Simulation summary

HSE06 (relaxed in HSE06) gives O_i in amorphous InGaZnO$_{4}$ generated with a cooling rate of 270 K/ps (at a site where it rests at charge 0 as a peroxide ion, with O bonded to Zn at 2.00 Å, In at 2.07 Å, Ga at 2.30 Å, and O bonded to Ga at 1.95 Å, In at 2.31 Å, In at 2.56 Å) (remark: a learned potential made the glass; not checked against measurements, and a related check on crystals missed; one site in one model; includes a lasting rearrangement of the glass) a (−/2−) CTL below the CBM of 1.35 eV, a (0/2−) CTL above the VBM of 1.60 eV and a (−/2−) CTL above the VBM of 1.31 eV.